Crystal, System, Method, Harmonic mean of the directional hole effective masses [m_e], Strain-induced change in total energy [meV per atom], σ_uniaxial (tensile > 0) [GPa]
hexagonal lanthanum oxysulfide, -2.4% strain applied along the [0001] axis, DFT (PBEsol), 1.777, 4.428, -2.937